First-principles data

bcc Fe (space group Im-3m), neutral N interstitial, 32-atom cell by r2SCAN -> DOS near EF (about ±0.4 eV) 0.591 states/eV per atom, near-EF spin polarization -20.07 %, net spin magnetisation per cell 78.61 Bohr magnetons, maximum spin magnetic moment on a single atom 2.715 Bohr magnetons
Ag2CuSn (space group P21/m), under -1.2% of biaxial strain in the (001) plane (on the ordered crystal's own axes) by PBEsol -> DOS near EF (about ±0.4 eV) 0.262 states/eV per atom
HfZr2N3 (space group P-3m1) by WC -> DOS near EF (about ±0.4 eV) 0.309 states/eV per atom
ScV2N2Br (space group P-6m2), neutral N vacancy, 24-atom cell by PBE -> DOS near EF (about ±0.4 eV) 0.729 states/eV per atom, net spin magnetisation per cell 0.000 Bohr magnetons, maximum spin magnetic moment on a single atom 0.000 Bohr magnetons
Sr2TiReO6 (space group Fm-3m), Ca substituting for Sr, 1 in 8 by PBE -> DOS near EF (about ±0.4 eV) 0.343 states/eV per atom, near-EF spin polarization 18.38 %, net spin magnetisation per cell 5.231 Bohr magnetons, maximum spin magnetic moment on a single atom 1.030 Bohr magnetons
Ti4CN3 (space group Cmmm) by LDA -> DOS near EF (about ±0.4 eV) 0.360 states/eV per atom
Co2NiSi6 (space group C2/m), Sn substituting for Si (next to 4 Co), 1 in 24 by PBE -> DOS near EF (about ±0.4 eV) 0.242 states/eV per atom
HfNi4As2 (space group P42/mnm), neutral Hf-on-Ni antisite, 28-atom cell by r2SCAN -> DOS near EF (about ±0.4 eV) 0.599 states/eV per atom
ZrHf3Al2N2 (space group P3m1) by PBEsol -> DOS near EF (about ±0.4 eV) 0.342 states/eV per atom
NbMoSe4 (space group P-6m2), neutral Nb on the Mo site, 24-atom cell by GFN1-xTB (tight binding) -> DOS near EF (about ±0.4 eV) 0.735 states/eV per atom
dinickel boride (space group I4/mcm), C substituting for B, 1 in 8 by PBE -> DOS near EF (about ±0.4 eV) 0.605 states/eV per atom
AuIn2 (space group P4/nmm), neutral O in an interstitial position, 24-atom cell by LDA -> DOS near EF (about ±0.4 eV) 0.366 states/eV per atom